Simulation summary

crystal & space group & case & functional & remark & result \\
\hline
orthorhombic Cu$_{3}$AsS$_{4}$ & - & Sn-for-Cu substitution (site 2 of 2), 1 in 12 & MACE-MPA-0 (machine-learned potential) & - & substitution energy 0.26 eV \\
Y2CuAs2 & P63/mmc & (11-20) surface, 4.1 Å film & r2SCAN meta-GGA & - & work function 3.67 eV \\
monoclinic BiSb$_{3}$S$_{2}$Se$_{4}$ & #6 & - & r2SCAN+D3(BJ)+SOC & - & formation energy per atom -0.28 eV/atom \\
HfMoO4 & Cmmm & (100) surface, 10.0 Å film & DFT (PBEsol) & - & surface formation energy 1.23 J/m² \\
FeNi6 & R-3 & (10-11) surface, 8.2 Å film & r2SCAN meta-GGA & - & work function 4.44 eV \\
trigonal SnBiSe & #156 & - & SCAN & doubtful: the gap is so narrow that the bands may be crossed or inverted & computed minimum direct band gap 0.291 eV \\
tetragonal InAu$_{2}$Sb & #123 & (110) facet, 11.2 Å film & PBEsol+D3(BJ) & - & computed bandgap 0.00 eV \\
monoclinic Nb$_{2}$W$_{2}$S$_{3}$Se$_{5}$ & #6 & P-for-Se substitution (site 1 of 5), 1 in 10 & rev-vdW-DF2 & - & D(E) averaged from about 0.4 eV below to about 0.4 eV above E$_{F}$ 0.465 states/eV per atom \\
orthorhombic Ca$_{8}$Zn$_{6}$CdIn & #65 & - & WC & doubtful: it includes the strain energy of another functional's geometry & formation energy per atom -0.20 eV/atom \\
tetragonal AuCu$_{8}$ & #139 & - & EAM (force field) & - & lowest ω$_{opt}$(Γ) (< 0 if imaginary) 108.5 cm⁻¹ \\
rhombohedral Zr$_{2}$GaC & #160 & In-for-Ga substitution, 1 in 7 & BEEF-vdW & - & D(E) averaged from about 0.4 eV below to about 0.4 eV above E$_{F}$ 0.439 states/eV per atom \\
hexagonal CaHgO$_{2}$ & #194 & (11$\bar{2}$0) facet, 7.1 Å film & MACE-MPA-0 (machine-learned potential) & - & surface formation energy 0.59 J/m² \\
monoclinic Sr$_{2}$ZnO$_{3}$ & #15 & (001) facet, 11.8 Å film & r2SCAN meta-GGA & - & ionization energy 4.59 eV \\
tetragonal ScPt$_{2}$Ag & #139 & Hf-for-Sc substitution, 1 in 8 & HSE06 hybrid DFT & - & substitution energy 0.03 eV \\
monoclinic copper(II) hexafluorozirconate (CuZrF$_{6}$) & #12 & (001) facet, 8.3 Å film & r2SCAN meta-GGA & - & largest on-site spin moment 0.820 Bohr magnetons \\
BaSrGa6AlIn & Imm2 & - & DFT (PBEsol) & - & cell volume per atom 22.6 A^3/atom \\